{"formula": "HgCaSrP2", "sg": "Cmc2_1, orthorhombic", "case": "(110) slab, film thickness 12.3 Å", "xc": "sX-LDA", "VBM depth below vacuum [eV]": 3.41}
{"formula": "zinc silicon nitride", "sg": "R3m, rhombohedral", "xc": "r2SCAN+D3(BJ)", "calculated largest gap near EF [eV]": 1.210, "calculated occupied-unoccupied gap [eV]": 1.210}
{"formula": "CuKSe", "sg": "P6_3/mmc, hexagonal", "case": "Br_{Se} defect, 1/8 substitution", "xc": "AM05", "calculated occupied-unoccupied gap [eV]": 0.000}
{"formula": "Hf5Se4", "sg": "I4/m, tetragonal", "case": "S_{Se} defect, 1/12 substitution", "xc": "DFT (r2SCAN)", "electronic DOS in a window of about ±0.4 eV centered on the Fermi energy [states/eV per atom]": 0.476}
{"formula": "AlInSc4N6", "sg": "Pmm2, orthorhombic", "xc": "r2SCAN+rVV10", "calculated largest gap near EF [eV]": 0.983, "calculated occupied-unoccupied gap [eV]": 0.983}
{"formula": "PtTiZrHfS8", "sg": "P2/m, monoclinic", "xc": "vdW-DF-cx", "remark": "doubtful: it includes the strain energy of another functional's geometry", "heat of formation [eV atom⁻¹]": -1.29}
{"formula": "holmium dodecaboride", "sg": "Fm-3m, cubic", "case": "(001) slab, film thickness 7.4 Å", "xc": "LDA+U+SOC", "max. atomic spin moment ms [μB]": 3.805, "max. abs. orbital moment on a single atom [μB]": 4.932}
{"formula": "AlZn2Au4Mg", "sg": "R-3m, rhombohedral", "case": "(10-10) slab, film thickness 5.2 Å", "xc": "PBEsol+D3(BJ)", "E_vac − EF [eV]": 4.65}
{"formula": "BiInAg4", "sg": "F-43m, cubic", "case": "Al_{In} defect, 1/4 substitution", "xc": "PET-OMat-S (machine-learned potential)", "ΔE_sub [eV]": 0.59}
{"formula": "Ga2In2Mg", "sg": "P4/mbm, tetragonal", "case": "(100) slab, film thickness 10.8 Å", "xc": "hybrid DFT (HSE06)", "electronic DOS in a window of about ±0.2 eV centered on the Fermi energy [states/eV per atom]": 0.352}
{"formula": "CoU", "sg": "I2_13, cubic", "case": "Ni_{Co} defect, 1/16 substitution", "xc": "BEEF-vdW", "ΔE_sub [eV]": 0.08}
{"formula": "BiSb3Se4Te2", "sg": "Cm", "xc": "DFT (LDA)", "remark": "doubtful: it includes the strain energy of another functional's geometry", "heat of formation [eV atom⁻¹]": -0.19}
{"formula": "Y2Ge5", "sg": "Pmmn, orthorhombic", "case": "(100) slab, film thickness 3.9 Å", "xc": "hybrid DFT (HSE06)", "E_vac − EF [eV]": 4.25}
{"formula": "CaPS3", "case": "neutral P vacancy in a sheet, 40-atom cell", "xc": "HISS", "remark": "doubtful", "VBM depth below vacuum [eV]": 5.24}
{"formula": "GaCo3Mn2", "sg": "P-3m1, trigonal", "case": "neutral Co_{Ga} defect, relative to the pure elements, supercell of 36 atoms", "xc": "SOGGA", "remark": "doubtful: it includes the strain energy of another functional's geometry", "formation enthalpy [eV]": 1.63}
{"formula": "Mo2Ru5", "sg": "R-3m", "xc": "DFT (PBEsol)", "heat of formation [eV atom⁻¹]": 0.15}